DFT results

At the r²SCAN+rVV10 level, the band of the rock of CH3 bonded to Si (the highest in wavenumber of 3 such; 3 modes per cell) at the reacting site before the step O-SiMe3* + SiH2Cl2 → O-SiH2Cl* + SiMe3Cl (earlier: SiMe3(NMe2) binds at O-H and loses NMe2 as HNMe2) on α-cristobalite SiO2(101) with 4.9 single silanols per nm² (1.6 nm² cell) shows a share of the assigned vibration in the band of 71 %.

According to r²SCAN+rVV10, the band of the bend of OH bonded to Ga and In (the 2nd highest in wavenumber of 3 such; one mode per cell) at the reacting site before the step O-H* + O-SiH2(NEt2)* → (O)2SiH2* + HNEt2 (earlier: SiH2(NEt2)2 binds at O-H and loses NEt2 as HNEt2) on amorphous InGaZnO<sub>4</sub> slab bearing 6.9 OH per square nanometer of surface (supercell cross-section 1.2 nm²) (remark: one small patch, and a learned potential made the glass) has a share of the assigned vibration in the band of 79 %.